{"formula": "mullite-type Bi₂Al₄O₉", "case": "selenium-on-oxygen substitution (site 2 of 4), sublattice concentration 1/18", "xc": "DFT (r2SCAN)", "length of lattice vector a [Å]": 7.634, "b lattice parameter [Å]": 8.483, "lattice constant c [Å]": 5.847, "average distance from the dopant site to its 2 nearest neighbors [Å]": 2.462, "relative variation of the volume per atom [%]": 5.694}
{"formula": "rhombohedral ordered In₀.₂₅Al₀.₇₅P", "sg": "R3m", "case": "titanium-on-indium substitution, sublattice concentration 1/4", "xc": "DFT (r2SCAN)", "length of lattice vector a [Å]": 3.925, "lattice constant c [Å]": 38.81, "average distance from the dopant site to its 4 nearest neighbors [Å]": 2.413, "relative variation of the volume per atom [%]": -0.902}
{"formula": "monoclinic PbCdI₄", "sg": "C2/m", "case": "bismuth-on-cadmium substitution, sublattice concentration 1/6", "xc": "r²SCAN+D3(BJ)", "length of lattice vector a [Å]": 15.89, "b lattice parameter [Å]": 4.446, "lattice constant c [Å]": 7.777, "average distance from the dopant site to its 6 nearest neighbors [Å]": 3.232, "relative variation of the volume per atom [%]": 0.990}
{"formula": "CrFe2Pd8", "sg": "C2/m", "xc": "DFT (r2SCAN)", "remark": "not the ground state", "length of lattice vector a [Å]": 13.79, "b lattice parameter [Å]": 3.934, "lattice constant c [Å]": 6.153, "mass density [g/cm³]": 10.53, "nearest-neighbor distance averaged over all atoms [Å]": 2.631, "β angle of the conventional unit cell [°]": 106.5}
{"formula": "triclinic ordered HgS₀.₂₅Se₀.₅Te₀.₂₅", "sg": "P1", "case": "indium-on-mercury substitution (next to 1 S, 1 Se and 2 Te), sublattice concentration 1/16", "xc": "DFT (r2SCAN)", "length of lattice vector a [Å]": 4.421, "b lattice parameter [Å]": 7.619, "lattice constant c [Å]": 7.642, "average distance from the dopant site to its 4 nearest neighbors [Å]": 2.685, "relative variation of the volume per atom [%]": 0.937}
{"formula": "monoclinic RbCrI₃", "sg": "C2/m", "xc": "DFT (r2SCAN)", "length of lattice vector a [Å]": 13.82, "b lattice parameter [Å]": 8.066, "lattice constant c [Å]": 7.159, "mass density [g/cm³]": 4.343, "nearest-neighbor distance averaged over all atoms [Å]": 2.957, "β angle of the conventional unit cell [°]": 96.68}
{"formula": "zircon-type LuVO4", "sg": "I41/amd", "case": "S substituting for O, 1 in 24", "xc": "hybrid DFT (HSE06)", "length of lattice vector a [Å]": 7.119, "lattice constant c [Å]": 6.255, "mean dopant–nearest-neighbour distance [Å]": 2.046, "relative variation of the volume per atom [%]": 3.104}
{"formula": "wurtzite CdSe", "xc": "DFT (r2SCAN)", "length of lattice vector a [Å]": 4.347, "lattice constant c [Å]": 7.089, "experiment": "a = 6.05 Å"}
{"formula": "triclinic SrMoN₃", "sg": "P1", "xc": "DFT (r2SCAN)", "length of lattice vector a [Å]": 3.665, "b lattice parameter [Å]": 6.319, "lattice constant c [Å]": 6.617}
{"formula": "orthorhombic ordered Hf₁.₅Ti₁.₅Al₀.₅In₀.₅", "sg": "Pmm2", "xc": "DFT (r2SCAN)", "length of lattice vector a [Å]": 4.860, "b lattice parameter [Å]": 5.875, "lattice constant c [Å]": 5.412, "mass density [g/cm³]": 8.822, "nearest-neighbor distance averaged over all atoms [Å]": 2.929, "average distance d_avg from Al to the 12 nearest atoms [Å]": 3.010}
{"formula": "PtPd3Ni4Si8", "sg": "Pm", "xc": "DFT (r2SCAN)", "length of lattice vector a [Å]": 5.346, "b lattice parameter [Å]": 6.833, "lattice constant c [Å]": 5.847}
{"formula": "orthorhombic Mg₃MnO₄", "sg": "Pmmm", "xc": "DFT (r2SCAN)", "length of lattice vector a [Å]": 3.001, "b lattice parameter [Å]": 4.261, "lattice constant c [Å]": 6.048}
{"formula": "Sc5Pd2Au", "sg": "I4/mcm", "xc": "DFT (r2SCAN)", "length of lattice vector a [Å]": 7.258, "lattice constant c [Å]": 12.28}
{"formula": "hexagonal Ti₅Ta", "sg": "P-62m", "case": "vanadium-on-tantalum substitution, sublattice concentration 1/6", "xc": "DFT (r2SCAN)", "length of lattice vector a [Å]": 5.065, "lattice constant c [Å]": 4.684, "average distance from the dopant site to its 12 nearest neighbors [Å]": 2.863, "relative variation of the volume per atom [%]": -0.767}
{"formula": "monoclinic In₅GaP₅As", "sg": "Cm", "case": "selenium-on-phosphorus substitution (site 5 of 5), sublattice concentration 1/15", "xc": "DFT (r2SCAN)", "length of lattice vector a [Å]": 15.36, "b lattice parameter [Å]": 4.193, "lattice constant c [Å]": 9.897, "average distance from the dopant site to its 4 nearest neighbors [Å]": 2.692, "relative variation of the volume per atom [%]": 1.504}
{"formula": "triclinic HfSnS₃Se", "sg": "P-1", "case": "chlorine-on-sulfur substitution (site 1 of 3), sublattice concentration 1/12", "xc": "r²SCAN+D3(BJ)", "length of lattice vector a [Å]": 3.685, "b lattice parameter [Å]": 6.397, "lattice constant c [Å]": 12.60, "average distance from the dopant site to its 3 nearest neighbors [Å]": 2.747, "relative variation of the volume per atom [%]": 1.010}